Computed values

Task: estimate the r2SCAN result for Nb₃N₂ (I4/mmm, tetragonal).
Answer: heat of formation -1.05 eV per atom

Task: estimate the PBEsol result for Mg₂Zr₃N₅ (Immm, orthorhombic).
Answer: heat of formation -1.59 eV per atom

Q: What does r2SCAN give for YThBeAl2Si3 (P63mc)?
A: The heat of formation is -0.49 eV per atom.

Q: What does r2SCAN give for rubidium fluoride (RbF) (P6₃/mmc, hexagonal)?
A: The heat of formation is -2.81 eV per atom.
Experiment gives RbF (Fm-3m) a formation enthalpy of -553.1 kJ/mol (298 K).

Task: estimate the r2SCAN result for Mg₆TiO₈ (Fm-3m, cubic).
Answer: heat of formation -3.03 eV per atom

Q: What does r2SCAN give for TlAgThS₃ (Cmcm, orthorhombic)?
A: The heat of formation is -1.32 eV per atom.

Task: estimate the PBEsol result for TiTaAl₂ (I4/mmm, tetragonal).
Answer: heat of formation -0.33 eV per atom

Task: estimate the revTPSS result for Ni5B4 (P21/m).
Answer: heat of formation -0.33 eV per atom

Q: What does r2SCAN give for Pd₂AlGe (P2₁, monoclinic)?
A: The heat of formation is -0.59 eV per atom.

Q: What does r2SCAN+D4 give for Hf2Te11 (C2/m)?
A: The heat of formation is -0.47 eV per atom.

Task: estimate the r2SCAN+rVV10 result for P₃N₃F₆ (Pnma, orthorhombic).
Answer: heat of formation -1.95 eV per atom

Q: What does r2SCAN give for Y₃Ni (Cmcm, orthorhombic)?
A: The heat of formation is -0.18 eV per atom.

Q: What does PBEsol give for LaRe₄Ge₂ (Pnnm, orthorhombic)?
A: The heat of formation is -0.20 eV per atom.

Task: estimate the r2SCAN result for Ba₄Hf₂MoO₁₀ (I4/mmm, tetragonal) (no spin).
Answer: heat of formation -3.25 eV per atom

Q: What does r2SCAN give for TlZnB5O10 (P21/c)?
A: The heat of formation is -2.20 eV per atom.

Task: estimate the r2SCAN result for RuSi₁₄H₁₂ (P3, trigonal) (no spin).
Answer: heat of formation 0.07 eV per atom

Q: What does r2SCAN give for LuCo2Sn (Fm-3m)?
A: The heat of formation is -0.29 eV per atom.

Q: What does PBEsol give for Al₃Si₁₁C₁₀N₄ (P-4m2, tetragonal)?
A: The heat of formation is -0.54 eV per atom.

Task: estimate the PBEsol result for TiNbPt₃ (I4mm, tetragonal).
Answer: heat of formation -0.74 eV per atom

Q: What does HSE06 give for TiSnO₄ (Cmmm, orthorhombic)?
A: The heat of formation is -2.41 eV per atom.

Task: estimate the r2SCAN result for monoclinic silver(I) thiocyanate.
Answer: heat of formation 0.21 eV per atom
Experimentally, it has a formation enthalpy of 21.8 kcal/mol.

Task: estimate the PBEsol result for Ca₂PaB₆C₆ (Pbam, orthorhombic).
Answer: heat of formation -0.36 eV per atom

Task: estimate the r2SCAN result for iron (Fe) (Cm, monoclinic).
Answer: heat of formation 0.10 eV per atom

Q: What does r2SCAN give for LiNi₁₅Si₆Te₆ (P-31m, trigonal)?
A: The heat of formation is -0.42 eV per atom.